At the HSE06 level, the (10-10) surface of rhombohedral Ni3Se2 in R32 (8.6 Å film) shows a calculated band-gap energy of 0.00 eV. When GaS (phase not stated) is measured, the band gap is 2.5 eV (indirect, bulk). According to r²SCAN, gallium(II) sulfide in Pnnm has a calculated band-gap energy of 2.13 eV.